First-principles data

At the DFT (LDA) level, orthorhombic Ga2 In1 P2 Sb1 in Imm2, #44 shows a bulk modulus B$_0$ of 70 GPa.